N3 Sc4 Sn1 (#194)
functional: the bands' velocities (r²SCAN, with PBEsol's spin-orbit correction)
plasma frequency ω_p (r²SCAN, with any spin-orbit correction): 3.37 eV

C15 HfW2 (Fd-3m)
functional: the bands' velocities (r²SCAN, with PBEsol's spin-orbit correction)
plasma frequency ω_p (r²SCAN, with any spin-orbit correction): 4.56 eV

Pb1 Si3 Ti2 (#59)
functional: the bands' velocities (r²SCAN, with PBEsol's spin-orbit correction)
plasma frequency ω_p (r²SCAN, with any spin-orbit correction): 2.39 eV

Bi1 C1 Y3 (#65)
functional: the bands' velocities (r²SCAN, with PBEsol's spin-orbit correction)
plasma frequency ω_p (r²SCAN, with any spin-orbit correction): 2.69 eV

Ag1 Sb2 Y1 (#129)
functional: the bands' velocities (r²SCAN, with PBEsol's spin-orbit correction)
plasma frequency ω_p (r²SCAN, with any spin-orbit correction): 4.00 eV

Ge3 Hf5 (#193)
functional: the bands' velocities (r²SCAN, with PBEsol's spin-orbit correction)
plasma frequency ω_p (r²SCAN, with any spin-orbit correction): 2.94 eV

Hf3 N1 (#182)
functional: the bands' velocities (r²SCAN, with PBEsol's spin-orbit correction)
plasma frequency ω_p (r²SCAN, with any spin-orbit correction): 2.01 eV

Ga1 Hf2 N1 (#194)
functional: the bands' velocities (r²SCAN, with PBEsol's spin-orbit correction)
plasma frequency ω_p (r²SCAN, with any spin-orbit correction): 4.14 eV

V1 W3 (#225)
functional: the bands' velocities (r²SCAN, with PBEsol's spin-orbit correction)
plasma frequency ω_p (r²SCAN, with any spin-orbit correction): 6.41 eV

B6 Ta2 Ti3 (#65)
functional: the bands' velocities (r²SCAN, with PBEsol's spin-orbit correction)
plasma frequency ω_p (r²SCAN, with any spin-orbit correction): 4.26 eV

HfTi2P (Cmcm)
functional: the bands' velocities (r²SCAN, with PBEsol's spin-orbit correction)
plasma frequency ω_p (r²SCAN, with any spin-orbit correction): 2.76 eV

Al1 Au1 In1 (#216), spin-orbit: if heavy
functional: the bands' velocities (r²SCAN, with PBEsol's spin-orbit correction)
plasma frequency ω_p (r²SCAN, with any spin-orbit correction): 7.28 eV

Hf3 N4 Zr1 (#194)
functional: the bands' velocities (r²SCAN, with PBEsol's spin-orbit correction)
plasma frequency ω_p (r²SCAN, with any spin-orbit correction): 3.94 eV

Si1 W1 (#198), spin-orbit: if heavy
functional: the bands' velocities (r²SCAN, with PBEsol's spin-orbit correction)
plasma frequency ω_p (r²SCAN, with any spin-orbit correction): 3.74 eV

ZrSnGe (Cmcm)
functional: the bands' velocities (r²SCAN, with PBEsol's spin-orbit correction)
plasma frequency ω_p (r²SCAN, with any spin-orbit correction): 2.86 eV

Hf2BC (Cmcm)
functional: the bands' velocities (r²SCAN, with PBEsol's spin-orbit correction)
plasma frequency ω_p (r²SCAN, with any spin-orbit correction): 4.00 eV